Simulation summary

The (001) surface of α-cristobalite GeO2 (P41212) (7.2 Å film) was studied in DFT-PBEsol, where its E_surf equals 1.55 J m⁻².
Within DFT-r2SCAN, the (110) surface of VFeGa (I4mm) (6.0 Å film) is found to have an E_surf of 1.93 J m⁻².
Within DFT-r2SCAN, the (10-10) surface of MgScPd4Ga2 (R-3m) (5.1 Å film) is found to have an E_surf of 1.29 J m⁻².
Within mBEEF, CsAcS2(11-20) (R3m) (4.4 Å film) (remark: doubtful: it includes the strain energy of another functional's geometry) is found to have an E_surf of 0.44 J m⁻².
TiAu3Zn2(110) (P4/mmm) (4.3 Å film) was studied in DFT-r2SCAN, where its E_surf equals 1.08 J m⁻².
Within DFT-r2SCAN, Nb5Ru(110) (P4/mmm) (4.5 Å film) is found to have an E_surf of 2.41 J m⁻².
Within DFT-PBEsol, the (010) surface of silver permanganate (AgMnO4) (P21/c) (12.5 Å film) is found to have an E_surf of 0.21 J m⁻².
The (001) surface of Y2Sc5N7 (C2/m) (14.3 Å film) was studied in DFT-PBEsol, where its E_surf equals 1.88 J m⁻².
MoPt3(100) (I4/mmm) (7.7 Å film) was studied in DFT-HSE06 (remark: doubtful: it includes the strain energy of another functional's geometry), where its E_surf equals 2.45 J m⁻².
The (10-10) surface of LuAgSn (P63mc) (8.0 Å film) was studied in MACE-MPA-0 (machine-learned potential), where its E_surf equals 1.01 J m⁻².
Within HSEsol, Mg2ZnO3(100) (Cmc21) (9.8 Å film) (remark: doubtful: it includes the strain energy of another functional's geometry) is found to have an E_surf of 1.51 J m⁻².
Within DFT-HSE06, Mg2Cd3S2Se3(010) (Cm) (8.4 Å film) is found to have an E_surf of 0.40 J m⁻².